Calculated properties

| Formula | System | Functional | Remark | Result |
|---|---|---|---|---|
| Si(110), with one H on each top Si atom | etch step (*Si)(*SiH)SiF2 + HF(g) + H2O(g) → (*SiH)SiF3 + *SiH + H2O(g) (HF breaking the Si-Si back bond, with H2O as the proton's relay; once the site has reacted with 1 HF), 1.25 nm² cell | r²SCAN+rVV10 | this method missed its lab check on barriers | forward barrier from the adsorbed state 0.76 eV; ETS (relative to separated reactants) -0.15 eV; reverse activation energy relative to the adsorbed products 1.88 eV; effective barrier (largest energy rise from an earlier to a later state along the pathway, including desorption) 0.76 eV |
| a-Al2O3 (7.2 OH/nm²) | reaction C5H7O2* + H* → Hacac at a full inhibitor layer of acetylacetone (enol) (bound by Hacac + OH* → C5H7O2* + H2O; 3.6 per nm²), supercell area of 1.11 nm² | optB88-vdW//r²SCAN+rVV10 | r2SCAN+rVV10 missed its lab check on layers' densities and losses; one patch of a glass that a learned potential made; the slab has a lower form | activation energy 1.21 eV; reaction energy with products adsorbed 0.58 eV; ΔE_rxn to the separated products 1.34 eV; reaction energy for desorption of the gaseous product 0.76 eV |
| bare Cu(111) surface | reaction CoCp2 → Co(C5H5)* + C5H5* (CoCp2 = bis(cyclopentadienyl)cobalt), supercell area of 0.88 nm² | RPBE//r²SCAN+rVV10 | r2SCAN+rVV10 missed its lab check on barriers; a higher saddle may lie on the way; an unconfirmed saddle | activation energy Ea referenced to the adsorbed state 2.19 eV; apparent activation energy relative to the separated reactants 2.22 eV |
| chlorinated (-111) face of monoclinic-phase HfO2 with 2.3 singly coordinated and 6.9 bridging Cl ligands per nm² | reaction Cl* + MoOCl4 → MoOCl5* (bound by one of its O in the place of that Cl), supercell area of 1.31 nm² | HSE06-D3(BJ)//r²SCAN+rVV10 | r2SCAN+rVV10 missed its lab check on barriers; includes the strain of a crowded layer | activation energy Ea referenced to the adsorbed state 0.92 eV; apparent activation energy relative to the separated reactants 0.08 eV |
| a-SiO2 (4.1 F/nm²) | etch step (*O)SiF3 + HCl(g) → *OH + SiClF3(g) (HCl breaking the last Si-O back bond; once the site has reacted with 1 HF), scission of the 1.61 Å bond at the Si with starting bonds Si-F 1.56, 1.57, 1.57 Å and Si-O 1.61 Å, in-plane cell area 1.45 nm² | RPBE//r²SCAN+rVV10 | r2SCAN+rVV10 missed its lab check on barriers; one patch of a glass that a learned potential made; one site of one small amorphous model; the surface is metastable, as it has a lower form | forward barrier from the adsorbed state 1.47 eV; ETS (relative to separated reactants) 1.49 eV; reverse activation energy relative to the adsorbed products 1.45 eV |
| β-Si3N4(0001) with 6.0 × 10¹⁴ NH2/cm² and 6.0 × 10¹⁴ NH/cm² | etch step (*N)2(*NH)SiH + H2O(g) → (*N)2SiH(OH)···*NH2 (H2O adding across the Si-N back bond (to *NH)), in-plane cell area of 1.50 nm² | HSE06-D3(BJ)//r²SCAN+rVV10 with a CCSD(T) cluster correction | r2SCAN+rVV10 missed its lab check on barriers | forward barrier from the adsorbed state 1.77 eV; ETS (relative to separated reactants) 1.36 eV; reverse barrier height 0.83 eV |
| bare W(110) surface | reaction EtSH → C2H5S* + H* (by C-H scission; EtSH = ethanethiol), supercell area of 1.13 nm² | r²SCAN+rVV10 | this method missed its lab check on barriers | activation energy Ea referenced to the adsorbed state 0.66 eV; apparent activation energy relative to the separated reactants -1.36 eV |
| bare silicon (001) wafer surface, 2×1 reconstructed | reaction NH3(g) → NH2* + H* (dissociative adsorption; NH2 goes to the Si atom and H to the Ge atom) at the two atoms of one dimer (bare Si and bare Ge), surface supercell of 2.36 nm² | RPBE//r²SCAN+rVV10 | r2SCAN+rVV10 missed its lab check on barriers | Ea (relative to the adsorbed state) 1.26 eV; TS energy vs. separated reactants 0.15 eV; activation energy of the reverse reaction 1.38 eV |
| a-Si2N2O (NH2: 1.7 nm⁻², OH: 3.4 nm⁻², NH: 3.4 nm⁻²) | reaction O-H* + Ru(EtCp)2 → O-Ru(EtCp)* + EtCpH (Ru(EtCp)2 = bis(ethylcyclopentadienyl)ruthenium), supercell area of 1.18 nm² | ωB97M-V//r²SCAN+rVV10 | r2SCAN+rVV10 missed its lab check on barriers; its edge-sharing tetrahedra may be unusually reactive; one patch of a glass that a learned potential made; the slab has a lower form | activation energy Ea referenced to the adsorbed state 2.50 eV; apparent activation energy relative to the separated reactants 1.44 eV |
| pristine TiN(100) | reaction Si(nBu)(OH)3 → Si(nBu)(OH)2* + OH* (Si(nBu)(OH)3 = butyltrihydroxysilane), supercell area of 1.16 nm² | rev-vdW-DF2//r²SCAN+rVV10 | r2SCAN+rVV10 missed its lab check on barriers | activation energy Ea referenced to the adsorbed state 0.67 eV; apparent activation energy relative to the separated reactants -1.09 eV |
| amorphous SiOCN with 11 at.% H (Si40O40N18C10H14 model) | reaction Si-C + NH3 → Si-NH2 + H-C of one molecule with one Si-C bond, reaction at the bond whose TS lies lowest of those examined | PBE0-D3(BJ) on r²SCAN+rVV10 geometries | barely checked against measurements; the glass is a bond-switching model; probably about 0.2 eV too low, to judge by coupled cluster on molecules; includes the molecule's move from another atom, where it may react more easily | energy barrier relative to the most stable pre-reaction complex at the bond 0.55 eV |
| clean GaN(10-10) | etch step (*Cl)2(*N)GaCl → the surface without it + GaCl3(g) (GaCl3 leaving; once the site has reacted with 3 Cl2), in-plane cell area of 0.99 nm² | HSE06-D3(BJ)//r²SCAN+rVV10 | not checked against measurements; it's only for a move to another site; the saddle may be that of another motion | energy barrier 0.72 eV; activation barrier in the backward direction from an intermediate 1.87 eV; effective barrier (largest energy rise from an earlier to a later state along the pathway, including desorption) 3.24 eV |
| Ge(111):H (1 H per top Ge) | etch step (*Ge)2GeF2 + HF(g) → (*Ge)GeF3 + *GeH (HF breaking the Ge-Ge back bond; once the site has reacted with 1 HF), in-plane cell area of 1.25 nm² | r²SCAN+rVV10 | this method missed its lab check on barriers | forward barrier from the adsorbed state 1.60 eV; ETS (relative to separated reactants) 1.16 eV; reverse barrier height 1.26 eV |